Simulation summary

an extra In atom in fluorosilicate glass (SiOF) with 7% F, charge +1, mean over cells; r2SCAN (remark: the glass is a bond-switching model); Q_Bader(In) at the initial minimum of the migration path: 0.95 e; total spin magnetic moment at the initial NEB endpoint: 0 Bohr magnetons; nearest-neighbour distance of In in the initial state of migration: 2.73 Å; strain energy of the amorphous host at the initial state of the hop: 0.23 eV